r²SCAN+rVV10 gives interstitial Cr in Ge4SeS3 (space group P-1) (an ordered alloy) a shortest Cr–S bond length, q = +3 of 2.35 angstrom, a shortest Cr–S bond length, q = +2 of 2.34 angstrom, a shortest Cr–S bond length, q = +1 of 2.39 angstrom, a shortest Cr–S bond length, q = 0 of 2.27 angstrom and a shortest Cr–S bond length, q = -1 of 2.28 angstrom.